Simulation summary

Crystal  Case  Functional  Remark  Mean ICOHP of the intact back bonds to Sr, Ti before the modification (surface O bonded to 1 H of the added atoms) [eV]  Mean ICOHP of the intact back bonds to Sr, Ti after the modification (surface O bonded to 1 H of the added atoms) [eV]
bare TiO₂-terminated tetragonal SrTiO₃(001) after adsorption of 2.5 HCl per nm²  1.21 nm² supercell  r2SCAN+rVV10  from a provisional projection  -2.66  -1.52